Simulation summary

| Crystal | System | Method | Remark | ΔRA relative to the clean boundary [fΩ m²] | Specific resistance (resistance × area) [fΩ m²] | R̄ [%] | Ballistic Landauer conductance per unit area [×10¹⁵ S/m²] |
|---|---|---|---|---|---|---|---|
| symmetric [1-10] tilt boundary Σ19 (116) with Mn solute in its core in body-centred cubic Mo | occupying Mo lattice sites, 1.63 solutes per nm² | LDA + Landauer transport | the same calculation in r2SCAN missed its lab check on pure metals' clean boundaries; what a magnetic solute adds depends strongly on the functional; the functionals differ on the solute's moment; may not be converged; its magnetic state is unsure | -0.061 | 0.747 | 49.0 | 0.6562 |
| S at the Σ7 (111) twist grain boundary in fcc Cu | substituting for Cu, 2.58 solute atoms per nm² | r2SCAN + Landauer transport | this method missed its lab check on pure metals' clean boundaries; the solute changed the boundary's structure; may not be converged | 0.261 | 0.364 | 28.9 | 0.7923 |
| Co on the Ni site at the Σ3 (112)[1-10] symmetric tilt grain boundary of CsCl-type NiAl | solute coverage 4.98 atoms/nm² | r2SCAN + Landauer transport | this method missed its lab check on pure metals' clean boundaries; the solute hardly binds there; the solute's site lies off the boundary plane; what a magnetic solute adds depends strongly on the functional; the functionals differ on the solute's moment; may not be converged | 0.299 | 0.590 | 38.2 | 0.6474 |
| Cl on the Al site at the Σ3 (111)[1-10] symmetric tilt grain boundary of CsCl-type RuAl | solute coverage 3.24 atoms/nm² | PBEsol + Landauer transport | the same calculation in r2SCAN missed its lab check on pure metals' clean boundaries; may not be converged; the boundary changed form in its last relaxation | 0.030 | 1.53 | 67.9 | 0.4450 |
| Cu at the (10-13)[1-210] symmetric tilt grain boundary in hcp Ru | substituting for Ru, 2.25 solute atoms per nm² | PBEsol + Landauer transport | the same calculation in r2SCAN missed its lab check on pure metals' clean boundaries; may not be converged | 0.096 | 0.416 | 42.1 | 1.011 |
| F at the Σ5 (210)[001] symmetric tilt grain boundary in fcc Ir | substituting for Ir, 1.21 solute atoms per nm² | PBEsol + Landauer transport | the same calculation in r2SCAN missed its lab check on pure metals' clean boundaries; may not be converged | 0.145 | 0.595 | 55.1 | 0.9265 |